CrPtO₂ (C2/m, monoclinic), +3.6% uniaxial deformation along [001]
functional: DFT (PBEsol)
longest Pt bond length in the first coordination shell: 2.044 angstrom
mean lateral strain ε_lat: -1.344 %

orthorhombic PtSi (Pnma), -2.4% biaxial strain in the (001) plane
functional: DFT (r2SCAN)
longest Pt bond length in the first coordination shell: 2.936 angstrom
relative change in the (001) interplanar spacing: 2.371 %

PtGe2 (Pnnm), +1% biaxial strain in the (100) plane
functional: DFT (PBE)
longest Pt bond length in the first coordination shell: 2.572 angstrom
relative change in the (100) interplanar spacing: -1.067 %

NiPt₂CoSi₄ (Pm, monoclinic), +2% uniaxial deformation along [001]
functional: DFT (PBEsol)
longest Pt bond length in the first coordination shell: 2.841 angstrom
mean lateral strain ε_lat: -0.628 %

Co₅PtFeMn (Pmmm, orthorhombic), +2% uniaxial deformation along [010]
functional: DFT (PBE)
longest Pt bond length in the first coordination shell: 2.616 angstrom
mean lateral strain ε_lat: -0.648 %

Pt₃Ru₇ (Amm2, orthorhombic), -2.4% uniaxial deformation along [001]
functional: DFT (PBEsol)
longest Pt bond length in the first coordination shell: 2.739 angstrom
mean lateral strain ε_lat: 0.670 %

IrPtGeSi (Pmn2₁, orthorhombic), -2% uniaxial deformation along [010]
functional: DFT (PBEsol)
longest Pt bond length in the first coordination shell: 3.041 angstrom
mean lateral strain ε_lat: 0.644 %

Pt₃Ru₅ (Pmm2, orthorhombic), -1% uniaxial deformation along [100]
functional: DFT (PBE)
longest Pt bond length in the first coordination shell: 2.880 angstrom
mean lateral strain ε_lat: 0.283 %